First-principles data

Ba2DyNbO6 (Fm-3m), holes
functional: r²SCAN + spin-orbit coupling
Seebeck coefficient α for a doping density of 1e+18/cm³ at 300 K: 751 μV/K
Seebeck coefficient α for a doping density of 1e+19/cm³ at 300 K: 553 μV/K
Seebeck coefficient α for a doping density of 1e+20/cm³ at 300 K: 356 μV/K
Seebeck coefficient α for a doping density of 1e+21/cm³ at 300 K: 168 μV/K

spinel MgRh2O4 (Fd-3m), conduction electrons
functional: r²SCAN + spin-orbit coupling
Seebeck coefficient α for a doping density of 1e+18/cm³ at 300 K: -593 μV/K
Seebeck coefficient α for a doping density of 1e+19/cm³ at 300 K: -395 μV/K
Seebeck coefficient α for a doping density of 1e+20/cm³ at 300 K: -205 μV/K
Seebeck coefficient α for a doping density of 1e+21/cm³ at 300 K: -65 μV/K

monoclinic SrZnTeO5 (C2/c), hole-type charge carriers
functional: r²SCAN + spin-orbit coupling
Seebeck coefficient α for a doping density of 1e+18/cm³ at 300 K: 736 μV/K
Seebeck coefficient α for a doping density of 1e+19/cm³ at 300 K: 538 μV/K
Seebeck coefficient α for a doping density of 1e+20/cm³ at 300 K: 342 μV/K
Seebeck coefficient α for a doping density of 1e+21/cm³ at 300 K: 157 μV/K

monoclinic NaLaMgWO6 (C2/m), conduction electrons
functional: r²SCAN + spin-orbit coupling
Seebeck coefficient α for a doping density of 1e+18/cm³ at 300 K: -601 μV/K
Seebeck coefficient α for a doping density of 1e+19/cm³ at 300 K: -403 μV/K
Seebeck coefficient α for a doping density of 1e+20/cm³ at 300 K: -208 μV/K
Seebeck coefficient α for a doping density of 1e+21/cm³ at 300 K: -47 μV/K

tetragonal Ag2MgSiS4 (I-42m), conduction electrons
functional: r²SCAN + spin-orbit coupling
Seebeck coefficient α for a doping density of 1e+18/cm³ at 300 K: -320 μV/K
Seebeck coefficient α for a doping density of 1e+19/cm³ at 300 K: -141 μV/K
Seebeck coefficient α for a doping density of 1e+20/cm³ at 300 K: -38 μV/K

triclinic BaBi6O4(PO4)4 (P-1), hole-type charge carriers
functional: r²SCAN + spin-orbit coupling
Seebeck coefficient α for a doping density of 1e+18/cm³ at 300 K: 702 μV/K
Seebeck coefficient α for a doping density of 1e+19/cm³ at 300 K: 504 μV/K
Seebeck coefficient α for a doping density of 1e+20/cm³ at 300 K: 307 μV/K
Seebeck coefficient α for a doping density of 1e+21/cm³ at 300 K: 123 μV/K

Sr2PdZrO6 (P21/c), electrons
functional: HSE06 + spin-orbit coupling
Seebeck coefficient α for a doping density of 1e+18/cm³ at 300 K: -635 μV/K
Seebeck coefficient α for a doping density of 1e+19/cm³ at 300 K: -437 μV/K
Seebeck coefficient α for a doping density of 1e+20/cm³ at 300 K: -240 μV/K
Seebeck coefficient α for a doping density of 1e+21/cm³ at 300 K: -61 μV/K

trigonal Ca5Nb4O15 (P-3m1), conduction electrons
functional: HSE06 + spin-orbit coupling
Seebeck coefficient α for a doping density of 1e+18/cm³ at 300 K: -591 μV/K
Seebeck coefficient α for a doping density of 1e+19/cm³ at 300 K: -399 μV/K
Seebeck coefficient α for a doping density of 1e+20/cm³ at 300 K: -244 μV/K
Seebeck coefficient α for a doping density of 1e+21/cm³ at 300 K: -121 μV/K

anti-Ruddlesden-Popper Na4OI2, conduction electrons
functional: r²SCAN + spin-orbit coupling
Seebeck coefficient α for a doping density of 1e+18/cm³ at 300 K: -338 μV/K
Seebeck coefficient α for a doping density of 1e+19/cm³ at 300 K: -155 μV/K
Seebeck coefficient α for a doping density of 1e+20/cm³ at 300 K: -43 μV/K

PbZnF6 (R-3), holes
functional: HSE06 + spin-orbit coupling
Seebeck coefficient α for a doping density of 1e+18/cm³ at 300 K: 760 μV/K
Seebeck coefficient α for a doping density of 1e+19/cm³ at 300 K: 561 μV/K
Seebeck coefficient α for a doping density of 1e+20/cm³ at 300 K: 363 μV/K
Seebeck coefficient α for a doping density of 1e+21/cm³ at 300 K: 165 μV/K

orthorhombic Mg2GaSbN4 (Pmn21), conduction electrons
functional: HSE06 + spin-orbit coupling
Seebeck coefficient α for a doping density of 1e+18/cm³ at 300 K: -298 μV/K
Seebeck coefficient α for a doping density of 1e+19/cm³ at 300 K: -123 μV/K
Seebeck coefficient α for a doping density of 1e+20/cm³ at 300 K: -32 μV/K

tetragonal PbZrO4 (I41/a), conduction electrons
functional: HSE06 + spin-orbit coupling
Seebeck coefficient α for a doping density of 1e+18/cm³ at 300 K: -387 μV/K
Seebeck coefficient α for a doping density of 1e+19/cm³ at 300 K: -199 μV/K
Seebeck coefficient α for a doping density of 1e+20/cm³ at 300 K: -62 μV/K

monoclinic MgAl4O7 (C2/c), conduction electrons
functional: r²SCAN + spin-orbit coupling
Seebeck coefficient α for a doping density of 1e+18/cm³ at 300 K: -379 μV/K
Seebeck coefficient α for a doping density of 1e+19/cm³ at 300 K: -191 μV/K
Seebeck coefficient α for a doping density of 1e+20/cm³ at 300 K: -57 μV/K

monoclinic Cu2CdGeTe2Se2 (C2), hole-type charge carriers
functional: r²SCAN + spin-orbit coupling
remark: The undoped crystal's own electrons and holes change the coefficient by 10 μV/K or more up to 10¹⁸ per cm³ at 300 K, up to 10¹⁹ at 600 K and up to 10²⁰ at 900 K, and the second set's often at heavier doping and lower temperature too. Those values, of which some even have their sign reversed, hang on the gap, and on giving electrons and holes the same relaxation time. r2SCAN usually makes a gap too narrow. HSE06 gives these bands a gap of 0.69 eV
Seebeck coefficient α for a doping density of 1e+18/cm³ at 300 K: 318 μV/K
Seebeck coefficient α for a doping density of 1e+19/cm³ at 300 K: 239 μV/K
Seebeck coefficient α for a doping density of 1e+20/cm³ at 300 K: 108 μV/K
Seebeck coefficient α for a doping density of 1e+21/cm³ at 300 K: 48 μV/K

tetragonal Ba4SrSn5O15 (P4/mmm), conduction electrons
functional: r²SCAN + spin-orbit coupling
Seebeck coefficient α for a doping density of 1e+18/cm³ at 300 K: -290 μV/K
Seebeck coefficient α for a doping density of 1e+19/cm³ at 300 K: -118 μV/K
Seebeck coefficient α for a doping density of 1e+20/cm³ at 300 K: -24 μV/K

pyrite-type platinum dinitride, hole-type charge carriers
functional: HSE06 + spin-orbit coupling
Seebeck coefficient α for a doping density of 1e+18/cm³ at 300 K: 533 μV/K
Seebeck coefficient α for a doping density of 1e+19/cm³ at 300 K: 336 μV/K
Seebeck coefficient α for a doping density of 1e+20/cm³ at 300 K: 157 μV/K
Seebeck coefficient α for a doping density of 1e+21/cm³ at 300 K: 61 μV/K